Within vdW-DF, orthorhombic Rh$_{2}$CuNiAl$_{2}$ in No. 42 (remark: doubtful: it includes the strain energy of another functional's geometry) is found to have an energy of mixing from RhCuAl and RhNiAl in the Fmmm structure of 22.03 meV/atom.